Computed values

CaPdCl6 in R3 by r2SCAN+rVV10 -> E_form -1.42 eV per atom
LuBiTe₃ in R3m, no. 160 by r2SCAN+D4 -> E_form -0.89 eV per atom